First-principles data

We ran harmonic transition-state theory on RPBE//rev-vdW-DF2 on the reaction C2H5* → CH3CH* + H* on Al/Ni-terminated NiAl(110) and found that its decadic logarithm of the forward rate coefficient in s⁻¹ at 200 °C is 3.3, its decadic logarithm of the forward rate coefficient in s⁻¹ at 300 °C is 5.0, its decadic logarithm of the forward rate coefficient in s⁻¹ at 400 °C is 6.1 and its base-10 logarithm of the per-site reverse rate constant in s⁻¹ at 300 °C and unit coverages is 9.7.